{"formula": "MgNaBO3", "sg": "C2/c", "xc": "PBEsol", "ΘD (elastic) [K]": 525.8}
{"formula": "TiSi2O6", "sg": "C2", "xc": "PBEsol", "remark": "without LO-TO splitting", "maximum zone-center phonon frequency (no LO-TO splitting) [cm-1]": 1093}